Computed values

We ran r2SCAN on the (001) surface of BaNb4O6 (space group P4/mmm) and found that its surface energy is 1.13 J/m².

When the (1 -1 0) face of Ag4Hg3Sn2Se9 (space group P1) is calculated with r2SCAN+rVV10 (remark: may be polar), the surface energy is 0.40 J/m².

When the (2 1 1) face of Mg2GeSiN4 (space group I-42m) is calculated with r2SCAN (remark: may be polar), the surface energy is 2.35 J/m².

When the (211) surface of Li2MnSiS4 (space group I-4) is calculated with r2SCAN, the surface energy is 0.63 J/m².

When the (1 0 0) face of silicon ditelluride (space group Ibam) is calculated with r2SCAN+rVV10, the surface energy is 0.16 J/m².

We ran r2SCAN on the (20-21) face of LaRh3B2 (space group P6/mmm) and found that its surface energy is 1.54 J/m².

We ran r2SCAN on the (1 0 0) face of half-Heusler MgNiBi (ISPIN = 1) and found that its surface energy is 1.05 J/m².

We ran r2SCAN on the (01-12) face of Rh2Pb3 (space group R-3c) and found that its surface energy is 0.66 J/m².

We ran r2SCAN on the (2 0 -1) face of CsAg3Se2 (space group C2/m) and found that its surface energy is 0.31 J/m².

We ran r2SCAN+rVV10 on the (10-14) face of LiGeCl3 (space group R3c) and found that its surface energy is 0.24 J/m².

When the (3 3 1) face of C15 LaRh2 (space group Fd-3m) is calculated with r2SCAN, the surface energy is 1.56 J/m².

When the (1 1 0) face of K2Pb2Se3 (space group C2/c) is calculated with r2SCAN+rVV10, the surface energy is 0.31 J/m².

We ran r2SCAN on the (2 1 1) face of HoMoB4 (space group Pbam) and found that its surface energy is 2.53 J/m².

We ran r2SCAN on the (301) surface of CaCu3Ti4O12 (space group Im-3) (remark: may be polar) and found that its surface energy is 1.41 J/m².

We ran r2SCAN on the (1 1 -1) face of MgAu2SnS4 (space group P2) and found that its surface energy is 0.27 J/m².

We ran r2SCAN on the (100) surface of Ti6Ni7Al16 (space group Fm-3m) (no spin) and found that its surface energy is 2.12 J/m².

When the (10-14) face of ilmenite nickel titanium trioxide (space group R-3) is calculated with r2SCAN, the surface energy is 1.10 J/m².

When the (1 0 1) face of ZrVMo (space group Imma) is calculated with r2SCAN, the surface energy is 2.49 J/m².

When the (11-20) surface of Na2O2 (space group P-62m) is calculated with r2SCAN, the surface energy is 0.63 J/m².

When the (1 0 -1) face of Y2GaSn (space group P21/m) is calculated with r2SCAN, the surface energy is 0.88 J/m².

We ran r2SCAN+rVV10 on the (111) surface of InSnF3 (space group Cm) (remark: perhaps lowered by a distortion) and found that its surface energy is 0.29 J/m².

When the (1 1 2) face of Sm2Ru5Ga9 (space group I4/mmm) is calculated with r2SCAN, the surface energy is 1.54 J/m².

We ran r2SCAN+rVV10 on the (10-10) surface of Mn3N (space group P6322) and found that its surface energy is 1.78 J/m².

We ran r2SCAN on the (0001) face of Zr7Ir3 (space group P63mc) and found that its surface energy is 1.82 J/m².